Simulation summary

| compound | space group | case | theory | density of states within about 0.2 eV of the Fermi level [states/eV per atom] |
|---|---|---|---|---|
| (010)-oriented Y₅ZrN₆ surface | No. 12 | 15.3 Å slab | DFT (r2SCAN) | 0.229 |